First-principles data

Calculations on I5In4Na (#87) with r2SCAN+rVV10 yield a CBM effective mass of 0.38 mₑ.

With r²SCAN, we obtain for CuLaRhZn (#160) a main component Vzz of the EFG tensor at La of -10.6 ×10²¹ V/m², a η of the EFG at La of 0.00, a magnitude of e²qQ/h at the La site of 52.8 MHz, a highest NQR transition frequency for La of 11.3 MHz, a main component Vzz of the EFG tensor at Rh of 8.69 ×10²¹ V/m² and a η of the EFG at Rh of 0.00.

Calculations on Ca3Ag2Al (P4/mmm) with r²SCAN yield an elastic tensor component C11 of 59.7 GPa, an elastic tensor component C12 of 27.0 GPa, an elastic tensor component C13 of 32.5 GPa, an elastic tensor component C33 of 59.0 GPa, an elastic tensor component C44 of 29.9 GPa and an elastic tensor component C66 of 28.5 GPa.

Calculations on CeLi2S4Sn (#10) with HSE yield a largest magnitude of the magnetisation integrated over one Ce-centred atomic sphere of 0.98 μ_B.

With r2SCAN+U, we obtain for CoO5RuSr (#15) a cell volume per atom of 12.9 Å³ per atom.

With r2SCAN+U+rVV10, we obtain for Cl6MnPdTl (#1) a magnitude of the Mn spin magnetic moment with spin-orbit coupling of 3.71 μ_B and a net spin magnetisation including spin-orbit coupling of 4.00 μB per formula unit.

Calculations on AgPd14Zr (#123) with r²SCAN yield a Zr 4d PDOS per atom integrated over occupied states of 2.7, a zirconium 4d band centre (filled states only, Fermi level at zero) of -3.20 eV, a Pd 4d PDOS per atom integrated over occupied states of 9.3, a palladium 4d band centre (filled states only, Fermi level at zero) of -2.49 eV, an Ag 4d PDOS per atom integrated over occupied states of 9.8 and a silver 4d band centre (filled states only, Fermi level at zero) of -4.29 eV.

Calculations on CuPtS4 (C2/c) with r2SCAN+rVV10 yield a cell volume per atom of 21.7 Å³ per atom.

With r2SCAN+rVV10, we obtain for C12H12BF2N3O (#2) an electron effective mass at 3° from [101] of 2.2 mₑ, an electron effective mass at 17° from [10−1] of 8.3 mₑ and a me* at 3° from the (010) plane normal of 35 mₑ.

With r²SCAN, we obtain for Ba4Ca3Mg (#123) a cell volume per atom of 51.5 Å³ per atom.

With r²SCAN, we obtain for Ta3Al3B (Fd-3m) a heat of formation of -0.41 eV atom⁻¹.

With r²SCAN, we obtain for InScZn2 (#40) an In 5p PDOS per atom integrated over occupied states of 2.9 and an indium 5p band centre (filled states only, Fermi level at zero) of -3.36 eV.

Calculations on Tl5CrSe4 (C2/m) with r2SCAN+rVV10 yield a nearest-neighbour Cr–Se distance of 2.59 Å and a nearest-neighbour Tl–Se distance of 2.92 Å.

With r²SCAN, we obtain for AsClCs2F6 (#166) a DOS effective mass md* of the conduction band of 1.1 mₑ, a 300 K effective density of conduction-band states NC of 2.8e+19 cm⁻³, an energy separation to the next conduction band of 0.06 eV, a hole eff. mass of 42 mₑ, an effective hole mass for density of states calculations of 29 mₑ and a VB effective density of states at 300 K of 3.9e+21 cm⁻³.

Calculations on O9RhSr3Ti2 (#123) with r²SCAN yield a real part ε1 of the complex permittivity for 633 nm light of 5.4 and an absorptive part ε2 of the complex permittivity for 633 nm light of 2.4.

With r²SCAN, we obtain for InRh2SiSr (#129) a mean net atomic charge of Sr from Bader analysis of 1.39 e, a mean net atomic charge of Rh from Bader analysis of -1.04 e, a mean net atomic charge of In from Bader analysis of 0.23 e and a mean net atomic charge of Si from Bader analysis of 0.47 e.

With r2SCAN+rVV10, we obtain for RaAg2GeSe4 (I222) an effective electron mass in the c direction of 0.39 mₑ, an effective electron mass in the a direction of 0.40 mₑ and an electron effective mass along the b axis of 0.49 mₑ.

With r²SCAN, we obtain for Ag5BaGa7 (#44) a nearest-neighbour Ga–Ga distance of 2.66 Å, a nearest-neighbour Ag–Ga distance of 2.70 Å, a nearest-neighbour Ag–Ag distance of 2.77 Å and a nearest-neighbour Ba–Ga distance of 3.38 Å.

Calculations on BaBi2In (#123) with r2SCAN+rVV10 yield a cell volume per atom of 32.6 Å³ per atom.

Calculations on MoO7P2 (#5) with r2SCAN+U yield an average spin moment per Mo atom including induced moments of 2 μ_B.

Calculations on Ni2Ga (C2/m) with r²SCAN yield an ε2^inter(3 eV) of 8.9 and an ε2^inter(5 eV) of 11.

Calculations on BBa2InPd6 (#166) with r²SCAN yield an ε2^inter(3 eV) of 8.7 and an ε2^inter(5 eV) of 5.0.

With r²SCAN, we obtain for Tl3CdNp2O9 (P-3m1) a cell volume per atom of 15.8 Å³ per atom.

Calculations on CuGa2Ir2MnV2 (#115) with r²SCAN yield a free-carrier plasma frequency of 2.10 eV, a root mean square (RMS) electron velocity on the Fermi surface of 2.44 ×10⁵ m/s, a figure of merit ρ0λ of 30.1 ×10⁻¹⁶ Ω m², a min. plasma freq. of 2.05 eV, a largest intraband plasma frequency of 2.20 eV and a ρλ along the most favorable axis of 29.3 ×10⁻¹⁶ Ω m².

With r²SCAN, we obtain for Au2BaCaIn2 (#164) (remark: metallic, and in good metals electrons carry most of the heat) a B/G of 3.06, a vl of 2.94 km/s, a shear wave velocity of 1.40 km/s, an average sound velocity of 1.58 km/s, a characteristic Debye temperature Θ of 156 K and a minimum lattice thermal conductivity of 0.35 W/(m K).

Calculations on CsH2PO2 (Pnma) with r2SCAN shifted to the HSE06 gap yield a refractive index along the a axis at 589 nm of 1.53, an index of refraction for b-polarized light (589 nm) of 1.58 and a refractive index for 589 nm light polarised parallel to the c-axis of 1.56.

With r²SCAN, we obtain for Sc2MgZn5 (Amm2) a mean net atomic charge of Sc from Bader analysis of 1.44 e, a mean net atomic charge of Mg from Bader analysis of 1.47 e and a mean net atomic charge of Zn from Bader analysis of -0.87 e.

Calculations on Cu3GdMn4O12 (#204) with r2SCAN+U yield a magnetic moment of 0.15 Bohr magnetons per atom.

Calculations on BrI2Pa (#44) with HSE yield a calculated minimum vertical gap between the valence and conduction bands of 1.32 eV.

Calculations on UHSeS (R3m) with r2SCAN+rVV10 yield a net magnetization of 0.15 T.

Calculations on Cl7Cs2Sb (#225) with r2SCAN+rVV10 yield a heat of formation of -1.51 eV atom⁻¹.

With r²SCAN, we obtain for In6AsO12 (R-3) an In 5s projected DOS at the Fermi level (states/eV per In atom) of 0.003, an In 5p projected DOS at the Fermi level (states/eV per In atom) of 0.007, an As 4s projected DOS at the Fermi level (states/eV per As atom) of 0.001, an As 4p projected DOS at the Fermi level (states/eV per As atom) of 0.002 and an O 2p projected DOS at the Fermi level (states/eV per O atom) of 0.72.